[DD-r2SCANH] Y3ScO6 (R-3): computed widest gap near the Fermi level = 7.357 eV, computed gap between filled and empty levels = 7.357 eV
[HISS] rhombohedral BiAlMg₂O₆ (R3, No. 146), neutral vacant O site (VO) (site 2 of 2), supercell size: 40 atoms (remark: doubtful): computed widest gap near the Fermi level = 2.623 eV
[LDA] rhombohedral Al₇P₄As₃ (R3, No. 146): computed widest gap near the Fermi level = 1.391 eV, computed gap between filled and empty levels = 1.391 eV
[DD-RSH-CAM] orthorhombic potassium sulfhydrate (Pmc2₁, No. 26), Se substitutional on S (SeS) (site 2 of 2), site fraction 1/8: computed widest gap near the Fermi level = 6.183 eV, computed gap between filled and empty levels = 6.183 eV